Al substituting for Sc at the Σ11 (113)[1-10] symmetric tilt grain boundary in L12 Al3Sc, 0.9 solute atoms per nm² by GGA-PBEsol (remark: not checked against measurements) -> segregation energy from the same sort of site in bulk Al3Sc (negative if bound) (most stable site) -0.93 eV